[HSE06 hybrid DFT] monoclinic HfO2 (No. 14), W–Si defect pair (W_{Hf}–Si_{Hf}), charge -2, spin 1, about C1 symmetry, nucleus: O with 1 Si at 1.67 Å and 2 Hf at 2.11 to 2.19 Å, 4.43 Å from the atom with the most spin (remark: may be spin-contaminated): isotropic hyperfine parameter a for ¹⁷O = 31.8 MHz, ¹⁷O dipolar hyperfine coupling T (A∥ = a_iso + 2T) = 4.41 MHz, ¹⁷O quadrupole coupling constant = -3.31 MHz, quadrupole asymmetry parameter = 0.62, net unpaired spin inside the atomic Voronoi polyhedron = -0.053 electrons, l = 0 projected spin population in the atom's PAW sphere = -0.007 electrons